{"compound": "4H-SiC", "space_group": "P63mc", "system": "Cd on Si's site, 4H polytype, charge 0, spin 1, on the hexagonal site of Si, about Cs symmetry, nucleus: C with 4 Si at 1.88 to 1.89 Å, 2.89 Å from the atom with the most spin, mean of 2 alike", "method": "DD-PBE0 on HSE06 geometries", "isotropic ¹³C hyperfine coupling a [MHz]": 4.86, "axial ¹³C hyperfine coupling b (A∥ = a + 2b) [MHz]": 4.25, "net spin on the atom (in its Voronoi cell) [electrons]": 0.073}
{"compound": "diamond (C)", "system": "vanadium substitutional, charge 0, spin 1/2, about D2d symmetry, nucleus: C with 4 C at 1.53 to 1.55 Å, 4.37 Å from the atom with the most spin, mean of 8 alike", "method": "DD-PBE0 on HSE06 geometries", "isotropic ¹³C hyperfine coupling a [MHz]": 0.83, "axial ¹³C hyperfine coupling b (A∥ = a + 2b) [MHz]": 0.23, "net spin on the atom (in its Voronoi cell) [electrons]": 0.000}